Computed values

| formula | theory | thermal depth of the first trapped electron [eV] | relaxation energy for the first trapped electron [eV] | E_opt of the first trapped electron [eV] | binding energy [eV] |
|---|---|---|---|---|---|
| fourfold vacancy in polar HfO2 at Δμ(O) = −3 eV | DFT-HSE06 | 2.59 | 1.36 | 3.95 | 0.000 |